Calculated properties

DFT-PBE run on Rb2Li2TeSe3 (space group P3m1), at 0.5 GPa finished: volume = 31.8 Å³ per atom
DFT-PBEsol run on Al₃In₃P₄As₂ (space group Cm) finished: lattice parameter a = 15.03 Å, lattice parameter b = 4.055 Å, c-axis length = 9.660 Å, crystallographic density Dx = 4.098 g/cc, average nearest-neighbor distance ⟨dNN⟩ = 2.425 Å, angle between the a and c axes of the conventional cell = 105.8 °